| crystal | symmetry | system | method | closest separation of the P atom pair [Å] |
|---|---|---|---|---|
| Si₇P | Amm2, #38 | middle pair | DFT (PBEsol) | 3.823 |
| Al₈As₂PN₅ | C222, #21 | far configuration | DFT (PBE) | 4.858 |
| Mo9B5P | C2/m | far pair | r2SCAN meta-GGA | 3.799 |
| Hf₂Sn₆PS₁₅ | C2/m, #12 | middle pair | r2SCAN meta-GGA | 5.130 |